Calculated properties

RhTe6I3 (R-3c), at 300 K by r²SCAN+rVV10 => κL ∥ a (within one 100 nm grain) 0.38 W m⁻¹ K⁻¹, lattice contribution to the thermal conductivity along b within one grain of size 100 nm 0.38 W m⁻¹ K⁻¹, κL along c in a single 100 nm grain 1.5 W m⁻¹ K⁻¹